Computed values

monoclinic Ca3Pt4Si2 (No. 12) by PBEsol -> bulk modulus 99 GPa
orthorhombic Ir3Zn (No. 44) by r²SCAN -> density of states within about 0.2 eV of the Fermi level 0.456 states/eV per atom, mean Fermi velocity 5.596 10⁵ m/s
monoclinic InGaAl4As6 (No. 6), boron on the aluminum site (site 2 of 4), 1 in every 16 substituted by r²SCAN+D3(BJ) (remark: doubtful: it includes the strain energy of another functional's geometry) -> substitution energy 2.19 eV
MnTiF6 (Fm-3m), (001) surface, 15.8 Å film by HSE06 -> net moment 0.62 μB per atom
rhombohedral MgCd2HgTe4 (No. 160), (11-20) slab, 9.2 Å thick film by PBEsol -> calculated smallest direct gap 1.349 eV
monoclinic NaSr2RuO6 (No. 14), neutral ruthenium-on-sodium antisite defect, cell size N_atoms = 40 by B3LYP -> calculated widest gap near the Fermi level 1.672 eV, calculated gap between filled and empty levels 1.672 eV, net spin moment of the cell 11 μB, largest spin moment on one atom 1.721 μB
tetragonal CrAu6In (No. 123), cobalt on the chromium site, 1 in every 4 substituted by r²SCAN (remark: not the ground state; doubtful) -> substitution energy 0.72 eV
orthorhombic CrRh (No. 65), (100) slab, 8.6 Å thick film by PBEsol -> surface energy 3.10 J/m²
triclinic GaSH (No. 1), arsenic on the sulfur site (site 1 of 2), 1 in every 8 substituted by r²SCAN+D3(BJ) -> lattice constant a 3.642 Å, lattice constant b 3.643 Å, lattice constant c 9.937 Å, mean distance from the doped site to its 3 nearest neighbours 2.369 Å, change in volume per atom 1.409 %
hexagonal Y2Ni3Cu (No. 194) by LDA -> density of states within about 0.4 eV of the Fermi level 0.606 states/eV per atom
tetragonal HfIr4Al3 (No. 123) by r²SCAN -> density of states within about 0.4 eV of the Fermi level 0.261 states/eV per atom
MgCuP (F-43m) by TASK -> mean electron mass 0.41 electron masses
cubic CmO2 (No. 225), tantalum on the Cm site, 1 in every 8 substituted by r²SCAN (remark: doubtful) -> density of states within about 0.4 eV of the Fermi level 0.487 states/eV per atom, spin polarisation near the Fermi level 99.99 %
monoclinic CuAu3In5Sn3 (No. 8) by r²SCAN -> volume 23.5 Å³ per atom
orthorhombic BaSrCdAs2 (No. 36), (100) slab, 4.5 Å thick film by r²SCAN+D3(BJ)-ATM -> surface energy 0.81 J/m²
FrInO2 (I-42d), (110) surface, 20.2 Å film by r²SCAN+rVV10 -> ionization potential 4.70 eV